DFT results

[scalar-relativistic r2SCAN] an isolated pair of neutral Al and Pt atoms, lowest electronic state found: highest occupied molecular orbital (HOMO) energy at r = 0.25 Å = -3.14 eV, highest occupied molecular orbital (HOMO) energy at r = 0.3 Å = -3.72 eV, highest occupied molecular orbital (HOMO) energy at r = 0.35 Å = -4.15 eV, highest occupied molecular orbital (HOMO) energy at r = 0.4 Å = -4.48 eV, highest occupied molecular orbital (HOMO) energy at r = 0.45 Å = -4.79 eV, highest occupied molecular orbital (HOMO) energy at r = 0.5 Å = -5.58 eV
[harmonic transition-state theory on RPBE//rev-vdW-DF2] reaction Mo(NH3)* → Mo* + NH3* on Mo/N-terminated β-Mo2N(001): log10 of the forward rate constant in s⁻¹ at 200 °C = 2.7, log10 of the forward rate constant in s⁻¹ at 300 °C = 4.3, log10 of the forward rate constant in s⁻¹ at 400 °C = 5.5
[PBEsol + Boltzmann transport with a constant mean free path] Zr3Cu4Ge2 (space group P-62m), r2SCAN structure (remark: the same calculation in r2SCAN missed its lab check): weak-field ordinary Hall coefficient at 295 K with the magnetic field along the a axis = -11.5 ×10⁻¹⁰ m³/C, low-field ordinary RH (295 K, H ∥ c) = -6.84 ×10⁻¹⁰ m³/C, ordinary ⟨RH⟩ (295 K, B → 0, orientation average) = -9.96 ×10⁻¹⁰ m³/C
[r2SCAN+rVV10] substrate-free Hf₀.₅Zr₀.₅O₂ film with a thickness of 8 cation layers, cut parallel to the (010) plane of the polar Pca21 crystal, polar axis: c, ordering: alternate Hf/Zr planes, surface substitution: O → 2 F, count on each face: 2 per 27 Å² cell (remark: not checked against measurements): average Bader charge per cation in cation layer 1 from each surface, both sides averaged = 2.76 e, average Bader charge per cation in cation layer 2 from each surface, both sides averaged = 2.68 e, average Bader charge per cation in cation layer 3 from each surface, both sides averaged = 2.67 e, average Bader charge per cation in cation layer 4 from each surface, both sides averaged = 2.67 e
[DFT-r2SCAN] amorphous In-Ga-Zn-O (In:Ga:Zn = 2:1:1), Ga atom (bonded to 4 O; 3.97 Å from the defect) at an O vacancy holding one H (charge +1; as H on metal; the missing O was bonded to 2 In, 1 Ga and 1 Zn; nearest metals In at 2.1 Å, Zn at 2.2 Å, In at 2.2 Å, Ga at 2.5 Å and Zn at 3.0 Å) (remark: such values missed their lab check; a learned potential made the glass; the sign means little, as η is near 1): ⁷¹Ga C_Q = 20.2 MHz, asymmetry parameter of the nuclear quadrupole interaction = 0.94
[ωB97M-V//r2SCAN+rVV10 with a CCSD(T) cluster correction] methylated a-SiO₂ slab modeling SiOCH, bearing 2.8 Si-CH₃ groups and 1.4 OH groups per nm², reaction O-H* + BuCN → O-(BuCN·H)* (BuCN = pentanenitrile), slab cell with a surface area of 1.45 nm² (remark: r2SCAN+rVV10 missed its lab check on barriers; one patch of a glass that a learned potential made; the slab may have a lower form): energy of the transition state with respect to the separated reactants = 1.53 eV
[optB88-vdW//rev-vdW-DF2] the reaction Al(N(CH3)2)2(Cp)* → Al(N(CH3)2)(Cp)* + N(CH3)2* on Al/Sc-terminated Al3Sc(111) (remark: this method puts whole depositions too far uphill): energy of reaction with all species adsorbed separately = -0.07 eV
[ωB97X-D3(BJ)] oxidative addition RhCl(PF₃)₂(g) + SiH₄(g) → RhH(SiH₃)Cl(PF₃)₂(g): internuclear distance R(Si-H) of the ruptured bond in the reaction product = 2.03 angstrom, residual Si···H Mayer bond order in the product after cleavage of that bond = 0.22, r(Rh–Si) for the bond formed in the product = 2.30 angstrom, MBO of the newly formed Rh–Si bond in the product = 0.95, r(Rh–H) for the bond formed in the product = 1.57 angstrom, MBO of the newly formed Rh–H bond in the product = 0.73
[transition-state theory on rev-vdW-DF2//r2SCAN+rVV10] clean Cu(111), reaction Hf(NEtMe)4 → Hf(NEtMe)3* + NEtMe* (Hf(NEtMe)4 = tetrakis(ethylmethylamido)hafnium) at a full inhibitor layer of butanethiol (bound by BuSH → C4H9S* + ½ H2; 6.1 per nm²), 1.48 nm² supercell, gas pressure 10 Pa (remark: not checked against measurements; a higher saddle may lie on the way; a surface atom is drawn up, over an unknown barrier; from a constrained structure, not a true saddle; includes a rearrangement of the surface; the top may be a constrained point on the way into the layer; with estimated vibrations): log10 of the forward rate constant from the adsorbed state (s⁻¹) at 250 °C = -12.2
[r2SCAN with spin–orbit coupling + Boltzmann transport with a constant mean free path] CaAu₄Cd₂ (space group I4/mmm, no. 139), cell and coordinates from the r²SCAN meta-GGA (remark: the same calculation in r2SCAN missed its lab check): apparent carrier density 1/(e·abs(⟨RH⟩)) at 295 K = 3.30 ×10²² cm⁻³, Hall mobility per nm of mean free path at 295 K = 1.11 cm2/V·s
[DFT-r2SCAN] beta-gallium oxide, carbon–beryllium complex (CO–BeGa), charge +3, at a 6-fold site of Ga and a 4-fold site of O, C1 but nearly Cs symmetry, local vibrational mode: the 3rd highest of 3, mainly a stretch of O-Be (remark: its lab check passed, but had no case like this): wave number within the harmonic approximation = 903 cm⁻¹, harmonic frequency ω with an O atom 1.56 Å away from the defect's Be labeled as ¹⁸O instead of ¹⁶O = 889 cm⁻¹
[ωB97X-D3(BJ)] entrance-channel complex of the gas-phase CH₃CH₂OH + Si(O)(OSiH₃)₃ → CH₃CHOH + Si(OH)(OSiH₃)₃ reaction, doublet; second reactant: a molecular model of a non-bridging oxygen, which is an Si-O radical; surface modeled: silica: r_C–H (bond cleaved in the reaction) = 1.10 angstrom, C–H Mayer BO (bond cleaved in the reaction) = 0.95, distance between the O and H atoms that become bonded in the reaction = 2.84 angstrom, Mayer bond order for the oxygen–hydrogen bond established in the course of the reaction = 0.00
[RPBE//r2SCAN+rVV10] α-AlF₃ (01-12) surface with one additional AlF₃ unit on it, ligand transfer F* + HCOOH → HCOO* + HF, which hands HCOO to the added Al atom (originally bonded to 5 F), A = 1.92 nm² per surface cell (remark: r2SCAN+rVV10 missed its lab check on barriers; a higher saddle may lie on the way; a lower path may exist; the barrier may be largely the molecule's release from another site; the product has a lower form): overall barrier including desorption (largest rise from any state to a later one) = 1.81 eV
[r2SCAN+rVV10] pristine bixbyite In₂O₃(111) surface, reaction In(OCH3)3* + 3 H* (on O) → In vacancy holding 3 H + In(OCH3)3(g) at a top In atom (originally bonded to 5 O), A = 1.78 nm² per surface cell (remark: not checked against measurements; a state may be metastable): etch product desorption energy = 5.14 eV
[r2SCAN-D4//ωB97X-D3(BJ)] gas-phase dissociative electron attachment e⁻ + Co(OMe) → Co⁻ + OCH3 (remark: not checked against measurements; a ground state's spin is unsure): thermochemical threshold Eth(0 K) = 2.00 eV
[DFT-PBEsol] gallium nitride (GaN) (space group P6₃mc, no. 186), ordered In-for-Ga substitution (1 per 6 Ga sites), WZ structure, P31m Ga₅InN₆ cell, charge state q = 0, (10-10)[-12-10] shear loading, other σij = 0 (remark: not checked against measurements; earlier instabilities weren't tested): theoretical shear strength at the first true-stress peak = 16.5 GPa, shear strain (engineering) at peak stress = 28 %, ideal shear strength change (τ_alloy − τ_host)/τ_host = -13.8 %